Computed values

We ran HISS on W in an interstitial position in monoclinic hafnia in P21/c, #14 (net spin moment: 0 μB for charge +4, 1 μB for charge +3) (remark: the spin is unsure; an unsure charge correction) and found that its mass-weighted displacement ΔQ between the charge states (+4/+3) is 2.32 amu^½ Å and its largest displacement of an atom between the charge states (+4/+3) is 0.13 Å. When Ga substituting for Zr in monoclinic zirconium dioxide in P21/c, #14 (M_tot = 2 μ_B at q = +1, M_tot = 1 μ_B at q = 0, metastable state at q = 0) is calculated with HSE06 hybrid DFT (remark: the same atoms are lower as another defect), the mass-weighted displacement ΔQ between the charge states (+1/0) is 3.80 amu^½ Å and the largest displacement of an atom between the charge states (+1/0) is 0.37 Å. When Sn substituting for Ga adjacent to S substituting for N in wurtzite gallium nitride in P63mc, #186 (M_tot = 0 μ_B at q = +2, M_tot = 1 μ_B at q = +1, metastable state at q = +2) is calculated with HSE06 hybrid DFT (remark: the pair isn't bound at some charges), the mass-weighted displacement ΔQ between the charge states (+2/+1) is 3.25 amu^½ Å and the largest displacement of an atom between the charge states (+2/+1) is 0.25 Å. We ran HSE06 hybrid DFT on Sc substituting for Ce in fluorite cerium dioxide (net spin moment: 3 μB for charge +2, 2 μB for charge +1) (remark: the same atoms are lower as another defect) and found that its mass-weighted displacement ΔQ between the charge states (+2/+1) is 3.10 amu^½ Å and its largest displacement of an atom between the charge states (+2/+1) is 0.36 Å. We ran r2SCAN meta-GGA on C on Ge's site next to C on Ge's site in diamond-cubic Ge in Fd-3m (net spin 1 μB at charge -1 and 0 μB at charge -2) (remark: the spin is unsure; the pair isn't bound at some charges; one charge would lose its carrier to a band) and found that its mass-weighted displacement ΔQ between the charge states (-1/-2) is 1.29 amu^½ Å and its largest displacement of an atom between the charge states (-1/-2) is 0.15 Å. We ran HISS on interstitial W in zinc-blende GaAs in F-43m (net spin 3 μB at charge +3 and 2 μB at charge +2) and found that its mass-weighted displacement ΔQ between the charge states (+3/+2) is 2.30 amu^½ Å and its largest displacement of an atom between the charge states (+3/+2) is 0.11 Å. We ran HSE06 hybrid DFT on H interstitial near the interfaces of HfO2 on SiO2 on Si(001) (2.8 Å on the a-SiO2 side of interface 3, the second one between SiO2 and HfO2, +1 state bonded to 1 O, -1 state bonded to 1 Hf) (remark: one site in one model; this method missed its lab check; includes rebonding) and found that its mass-weighted displacement ΔQ between the charge states (+1/-1) is 8.3 amu^½ Å. We ran HISS on Co on Y's site in cubic Y2O3 in Ia-3 (on the Y site with 6 O neighbours at a mean 2.28 Å, net spin 4 μB at charge 0 and 3 μB at charge -1) and found that its mass-weighted displacement ΔQ between the charge states (0/-1) is 1.93 amu^½ Å and its largest displacement of an atom between the charge states (0/-1) is 0.24 Å. When the Sn–vacancy pair in cubic diamond (carbon) (net spin moment: 1 μB for charge +1, 2 μB for charge 0) is calculated with HSE06 hybrid DFT, the mass-weighted displacement ΔQ between the charge states (+1/0) is 0.17 amu^½ Å and the largest displacement of an atom between the charge states (+1/0) is 0.01 Å. When an Al monovacancy adjacent to Ga substituting for Al in wurtzite aluminum nitride in P63mc, #186 (net spin moment: 2 μB for charge +1, 3 μB for charge 0) is calculated with HISS (remark: may be a broken-symmetry spin state), the mass-weighted displacement ΔQ between the charge states (+1/0) is 1.07 amu^½ Å and the largest displacement of an atom between the charge states (+1/0) is 0.10 Å. When the Si self-interstitial adjacent to a substitutional Zn atom in c-silicon (net spin moment: 1 μB for charge +1, 0 μB for charge 0) is calculated with HISS (remark: it has rearranged away from the named sites), the mass-weighted displacement ΔQ between the charge states (+1/0) is 0.26 amu^½ Å and the largest displacement of an atom between the charge states (+1/0) is 0.01 Å. When an Al monovacancy in theta-aluminum oxide (on Al bonded to 4 O at 1.77 Å on average, magnetization 3 μB per cell at charge +2 and 2 μB per cell at charge +1) is calculated with HISS (remark: the same atoms are lower as another defect; the spin is unsure), the mass-weighted displacement ΔQ between the charge states (+2/+1) is 1.96 amu^½ Å and the largest displacement of an atom between the charge states (+2/+1) is 0.20 Å. We ran HISS on Ni on Ga's site in zinc-blende GaSb in F-43m (net spin 2 μB at charge -1 and 1 μB at charge -2) and found that its mass-weighted displacement ΔQ between the charge states (-1/-2) is 2.74 amu^½ Å and its largest displacement of an atom between the charge states (-1/-2) is 0.13 Å. We ran HSE06 hybrid DFT on interstitial H near the Al2O3/InAs(001) interface, the InAs being In-terminated (2.1 Å into the InAs from interface 2, the lower cation-terminated (001) face of InAs against Al2O3, bonded to 1 As at charge +1, bonded to 1 In at charge -1) (remark: one site in one model; one charge is only metastable; includes a wider rearrangement of the stack; not converged with the cell's size; a charge may be bound only by the small cell; this method missed its lab check; includes rebonding) and found that its mass-weighted displacement ΔQ between the charge states (0/-1) is 9.8 amu^½ Å. We ran r2SCAN meta-GGA on Ta in an interstitial position in β-silicon nitride (net spin moment: 3 μB for charge +2, 2 μB for charge +1) and found that its mass-weighted displacement ΔQ between the charge states (+2/+1) is 1.02 amu^½ Å and its largest displacement of an atom between the charge states (+2/+1) is 0.09 Å. We ran r2SCAN meta-GGA on B substituting for C adjacent to As substituting for Si in 4H-silicon carbide (on the quasi-cubic site of C and the quasi-cubic site of Si, net spin 1 μB at charge +1 and 0 μB at charge 0) (remark: one charge would lose its carrier to a band) and found that its mass-weighted displacement ΔQ between the charge states (+1/0) is 0.45 amu^½ Å and its largest displacement of an atom between the charge states (+1/0) is 0.04 Å.